Within r2SCAN+rVV10, a tantalum substitutional on titanium (15-fold site) in Ti2Nb4Co7 (space group #160) (sublattice concentration 1/8) (remark: doubtful: it includes the strain energy of another functional's geometry) is found to have a substitution energy of 0.16 eV.

A boron substitutional on copper in stannite-type copper zinc germanium sulfide (sublattice concentration 1/8) was studied in HSE06 (remark: doubtful: it includes the strain energy of another functional's geometry), where its substitution energy equals 3.98 eV.

Within OFR2, a platinum substitutional on aluminum in CsCl-type IrAl (sublattice concentration 1/16) is found to have a substitution energy of 2.81 eV.

Within r2SCAN+rVV10, Ni substituting for Cu in La3Cu4Al4 (space group I-42m) (1 in 12) (remark: doubtful: it includes the strain energy of another functional's geometry) is found to have a substitution energy of -0.20 eV.

Within r2SCAN, a germanium substitutional on gallium in Sc2AgGa (space group #123) (sublattice concentration 1/8) is found to have a substitution energy of -0.18 eV.

Within HSE06, an aluminum substitutional on zinc (site 2 of 3) in CaMg2Zn9 (space group #12) (sublattice concentration 1/27) is found to have a substitution energy of 0.24 eV.

Within HSE06, a sulfur substitutional on selenium in Sc5CSe4 (space group #87) (sublattice concentration 1/12) is found to have a substitution energy of -0.52 eV.

Within HSE06, Rb substituting for Ba (site 1 of 2) in Ba2PtCu (space group R3m) (1 in 14) is found to have a substitution energy of 1.05 eV.